C32H32N2O4Zn in C2 was studied in r2SCAN+rVV10, where its valence-band separation E_v1 − E_v2 equals 0.00 eV.